First-principles data

1. V18LuTe23Se10S3 in Pm, No. 6: DFT-r2SCAN largest atom-resolved magnetic moment 1.73 μB, magnetisation μ_0M 0.22 T, magnitude of the spin polarization at the Fermi level 40 %, energy gain of the FM state over the most stable alternative spin configuration 11 meV per magnetic atom
2. Pd10Ni5Ti4Mg in P4/m, No. 83: DFT-r2SCAN (remark: the magnetic order is undecided) largest atom-resolved magnetic moment 0.19 μB, magnetisation μ_0M 0.03 T, magnitude of the spin polarization at the Fermi level 56 %, energy gain of the FM state over the most stable alternative spin configuration 3 meV per magnetic atom
3. AlGaPt5Ni in P4/mmm, No. 123: DFT-r2SCAN largest atom-resolved magnetic moment 0.81 μB, magnetisation μ_0M 0.00 T, magnitude of the spin polarization at the Fermi level 0.00 %, energy gain of the FM state over the most stable alternative spin configuration -10 meV per magnetic atom
4. TiV19O20 in P-1: r2SCAN+U largest atom-resolved magnetic moment 2.21 μB, magnetisation μ_0M 0.00 T
5. Cr3CoCl12 in R-3, No. 148: r2SCAN+U+rVV10 (remark: the magnetic order is undecided) largest atom-resolved magnetic moment 2.73 μB, magnetisation μ_0M 0.30 T, energy gain of the FM state over the most stable alternative spin configuration 0.0 meV per magnetic atom
6. VTi3O6 in Cc, No. 9: DFT-r2SCAN largest atom-resolved magnetic moment 1.93 μB, magnetisation μ_0M 0.00 T, energy gain of the FM state over the most stable alternative spin configuration -3 meV per magnetic atom
7. ZrCr4N5 in P6_3/mmc, No. 194: DFT-r2SCAN largest atom-resolved magnetic moment 2.39 μB, magnetisation μ_0M 0.00 T, magnitude of the spin polarization at the Fermi level 0.00 %, energy gain of the FM state over the most stable alternative spin configuration -173 meV per magnetic atom
8. Nb15CrNi8O48 in P1, No. 1: r2SCAN+U (remark: the magnetic order is undecided) largest atom-resolved magnetic moment 1.70 μB, magnetisation μ_0M 0.25 T, energy gain of the FM state over the most stable alternative spin configuration 0.0 meV per magnetic atom
9. Zn3Zr2Li in P4_332, No. 212: DFT-r2SCAN largest atom-resolved magnetic moment 0.74 μB, magnetisation μ_0M 0.27 T, magnitude of the spin polarization at the Fermi level 6 %, energy gain of the FM state over the most stable alternative spin configuration 71 meV per magnetic atom
10. Cu8Ca7LiO16 in Cm, No. 8: DFT-HSE06 largest atom-resolved magnetic moment 0.68 μB, magnetisation μ_0M 0.03 T
11. IrTi15O32 in C2, No. 5: r2SCAN+U (remark: the magnetic order is undecided) largest atom-resolved magnetic moment 0.44 μB, magnetisation μ_0M 0.02 T, energy gain of the FM state over the most stable alternative spin configuration 0.0 meV per magnetic atom
12. Pd3Zr25Ge12 in I4/mcm, No. 140: DFT-r2SCAN (remark: the magnetic order is undecided) largest atom-resolved magnetic moment 0.34 μB, magnetisation μ_0M 0.09 T, magnitude of the spin polarization at the Fermi level 1 %, energy gain of the FM state over the most stable alternative spin configuration 0.0 meV per magnetic atom
13. Ni5Ta3O12 in R-3: DFT-r2SCAN (remark: the magnetic order is undecided) largest atom-resolved magnetic moment 1.60 μB, magnetisation μ_0M 0.49 T, magnitude of the spin polarization at the Fermi level 100 %, energy gain of the FM state over the most stable alternative spin configuration 1 meV per magnetic atom
14. Sr2MnFe3As4 in P42/mcm: DFT-r2SCAN largest atom-resolved magnetic moment 3.72 μB, magnetisation μ_0M 0.00 T, magnitude of the spin polarization at the Fermi level 0.00 %, energy gain of the FM state over the most stable alternative spin configuration -204.5 meV per magnetic atom
15. MnNi15Ba16O32 in P2/m, No. 10: r2SCAN+U (remark: the magnetic order is undecided) largest atom-resolved magnetic moment 2.58 μB, magnetisation μ_0M 0.03 T, energy gain of the FM state over the most stable alternative spin configuration 0.0 meV per magnetic atom
16. Mn2Co3IrSi2 in Pn-3m: DFT-r2SCAN largest atom-resolved magnetic moment 3.28 μB, magnetisation μ_0M 1.25 T, magnitude of the spin polarization at the Fermi level 100 %, energy gain of the FM state over the most stable alternative spin configuration 145 meV per magnetic atom
17. PaBaN2 in P4/nmm, No. 129: r2SCAN+rVV10 (remark: the magnetic order is undecided) largest atom-resolved magnetic moment 0.36 μB, magnetisation μ_0M 0.12 T, magnitude of the spin polarization at the Fermi level 65 %, energy gain of the FM state over the most stable alternative spin configuration 2 meV per magnetic atom
18. Mo2TaO6 in P4_2/mnm, No. 136: DFT-r2SCAN largest atom-resolved magnetic moment 1.00 μB, magnetisation μ_0M 0.00 T, magnitude of the spin polarization at the Fermi level 0.00 %, energy gain of the FM state over the most stable alternative spin configuration -86 meV per magnetic atom
19. Cr8Y7O24 in Pm, No. 6: DFT-r2SCAN (remark: the magnetic order is undecided) largest atom-resolved magnetic moment 2.11 μB, magnetisation μ_0M 0.00 T, energy gain of the FM state over the most stable alternative spin configuration -12 meV per magnetic atom
20. ZnIr2Ni9 in P-3m1, No. 164: DFT-r2SCAN largest atom-resolved magnetic moment 0.83 μB, magnetisation μ_0M 0.70 T, magnitude of the spin polarization at the Fermi level 65 %, energy gain of the FM state over the most stable alternative spin configuration 24 meV per magnetic atom
21. AlMnN2 in I-42d, No. 122: r2SCANh (remark: the magnetic order is undecided) largest atom-resolved magnetic moment 3.28 μB, magnetisation μ_0M 0.00 T
22. Ti2IrAu2 in I4/mmm: DFT-r2SCAN largest atom-resolved magnetic moment 0.50 μB, magnetisation μ_0M 0.00 T, magnitude of the spin polarization at the Fermi level 0.00 %, energy gain of the FM state over the most stable alternative spin configuration -18.5 meV per magnetic atom
23. ReWO6 in C2, No. 5: DFT-r2SCAN largest atom-resolved magnetic moment 0.30 μB, magnetisation μ_0M 0.00 T, energy gain of the FM state over the most stable alternative spin configuration -5 meV per magnetic atom
24. Al8Pd31IrLa4Ca4 in Pmmm, No. 47: DFT-r2SCAN (remark: the magnetic order is undecided) largest atom-resolved magnetic moment 0.39 μB, magnetisation μ_0M 0.00 T, magnitude of the spin polarization at the Fermi level 0.00 %, energy gain of the FM state over the most stable alternative spin configuration -1 meV per magnetic atom